Calculated properties

Within WC, rocksalt NSc is found to have an energy of formation of -2.3 eV/atom. When it is measured, the formation enthalpy is -284.5 kJ/mol, or -1.474 eV/atom (single crystal, 298 K).

Within DFT (r2SCAN), SrRhSi (P4/nmm) is found to have an energy of formation of -0.8 eV/atom.

Within DFT-PBEsol, Ga4BSb5 (I-4) is found to have an energy of formation of 0.0 eV/atom.

Within DFT-PBEsol, Cu3InPd2 (No. 189) is found to have an energy of formation of -0.2 eV/atom.

Ni3YZn2 (No. 65) was studied in hybrid DFT (HSE06) (remark: doubtful: it includes the strain energy of another functional's geometry), where its energy of formation equals -0.4 eV/atom.

Within DFT (LDA), MgCd4S5 (R3m) is found to have an energy of formation of -0.9 eV/atom.

Within r2SCAN+SOC, AsCd4I2Sb (No. 82) is found to have an energy of formation of -0.4 eV/atom.

Within SCAN+rVV10, AgCuTi (No. 107) is found to have an energy of formation of -0.1 eV/atom.

Within DFT (r2SCAN), GeHfZr (No. 129) is found to have an energy of formation of -0.7 eV/atom.

Within DFT (r2SCAN), AgPtSi2Sr (No. 119) is found to have an energy of formation of -0.6 eV/atom.

Within rVV10, BaPb2S3 (No. 71) (remark: doubtful: it includes the strain energy of another functional's geometry) is found to have an energy of formation of -1.2 eV/atom.

Al9TaTi2 (No. 69) was studied in BEEF-vdW, where its energy of formation equals -0.4 eV/atom.

Mg2S3TeZn2 (No. 156) was studied in PET-MAD-S 1.6 (machine-learned potential), where its energy of formation equals -1.1 eV/atom.

Au2Ge2ScY (No. 156) was studied in DFT (r2SCAN), where its energy of formation equals -0.9 eV/atom.

Within MACE-MPA-0 (machine-learned potential), Li3NbSe2Te2 (Cmm2) is found to have an energy of formation of -0.9 eV/atom.

AlCdCuS3 (No. 8) was studied in PET-MAD-S 1.6 (machine-learned potential), where its energy of formation equals -0.9 eV/atom.

Hf2NbSe2Te4 (No. 156) was studied in DFT-PBEsol (remark: doubtful: it includes the strain energy of another functional's geometry), where its energy of formation equals -0.8 eV/atom.

Within DFT-PBEsol, AuCuS (No. 63) is found to have an energy of formation of -0.1 eV/atom.

Within PET-OMat-S (machine-learned potential), Ba4CaTe5 (No. 166) is found to have an energy of formation of -1.8 eV/atom.

Fe3NiZr8 (No. 89) was studied in DFT-PBEsol, where its energy of formation equals -0.2 eV/atom.

Within RPA@r2SCAN, PTe (I4/mmm) (remark: doubtful: it includes the strain energy of another functional's geometry) is found to have an energy of formation of 0.3 eV/atom.

RbNaO (R-3m) was studied in DFT-PBEsol (remark: doubtful: it relaxed to a cell whose proportions differ from the given one's by over 8%), where its energy of formation equals -1.1 eV/atom.

C2Hf3O (No. 164) was studied in SevenNet-0 (machine-learned potential), where its energy of formation equals -1.6 eV/atom.

Within SevenNet-l3i5 (machine-learned potential), GeP2Sn (No. 122) (remark: doubtful: it relaxed to a cell whose proportions differ from the given one's by over 8%) is found to have an energy of formation of 0.1 eV/atom.